DFT results

* BaSr₂As₂ (P3̄m1, No. 164): DFT-PBEsol (remark: without LO-TO splitting) highest zone-center phonon 156 cm-1
* ScAl₃N₄ (Amm2, No. 38), uniaxial [010] strain of -2.4%: SOGGA energy relative to the unstrained cell 4.554 meV/atom, uniaxial stress, positive in tension -5.420 GPa